DFT results

Task: estimate the r2SCAN-L result for Bi substituting for Si (site 1 of 3) in SnSi7Ge8 (P3m1) (14.3% Bi).
Answer: calculated HOMO-LUMO gap 0.000 eV